InPd in P63/mmc (on the lattice of InCu) was studied in rev-vdW-DF2 (remark: without LO-TO splitting), where its highest zone-center phonon equals 334 cm-1.

Within HSE12s+SOC, YCoAl5 in P4/mmm is found to have a density of states within about 0.2 eV of the Fermi level of 0.230 states/eV per atom.

Within DFT-LDA, Co5Al2 in R-3m is found to have a magnetic moment of 0.85 μB/atom.

Ni2CuIn3 in Cmmm was studied in HISS, where its density of states within about 0.2 eV of the Fermi level equals 0.279 states/eV per atom.

ThOsH6 in R-3m (at 6 GPa) was studied in AK13, where its calculated smallest direct gap equals 2.954 eV.

Within GGA-PBEsol, WMoSi4 in P4/mmm is found to have a density of states within about 0.4 eV of the Fermi level of 0.126 states/eV per atom and a highest zone-centre vibration of the computed cell of 444.3 cm⁻¹.

Within r2SCAN+D3(BJ)-ATM, YAlGe in P-6m2 is found to have a formation energy of -0.71 eV/atom.

ScAg3As2O8 in C2/m (+1% uniaxial strain along [010]) was studied in B3PW91, where its calculated band gap equals 2.91 eV.

Within GGA-PBEsol, ordered Sc0.25Ga0.25Al0.5N in P-42m (+1.5% biaxial strain in the (001) plane) (remark: without LO-TO splitting) is found to have a highest zone-center phonon of 691 cm-1.

ordered In0.25Al0.75As0.25Sb0.75 in R3m was studied in mBEEF, where its electron effective mass equals 0.16 m_e.

KBiO2 in C2/c (+3% biaxial strain in the (010) plane) was studied in r2SCAN meta-GGA, where its calculated band gap equals 2.11 eV.

Within TASK, NaLiCd3O4 in Cm (remark: doubtful) is found to have a hole mass (harmonic mean over directions) of 1.229 m_e.